Computed values

- MnFe2Al3, film, in (101) orientation,, thickness ≈ 8 Å, indexed as {310} in the underlying cubic cell, Cd substituted for the outermost Al: GGA-PBEsol vacuum work function 4.21 eV
- MgTiIrRh (space group F-43m), neutral Ti-on-Ir antisite defect (TiIr), relative to the pure elements, supercell of 32 atoms: GGA-PBEsol E_form 2.68 eV
- Ba4P2O(110) (space group Cmce), film 13.0 angstroms in thickness: vdW-DF-C09 (remark: doubtful: it includes the strain energy of another functional's geometry) specific surface energy 0.85 J/m²
- Pd4Au2Cu5(001) (space group C2/m), film 11.6 angstroms in thickness: PET-OMat-S (machine-learned potential) specific surface energy 1.31 J/m²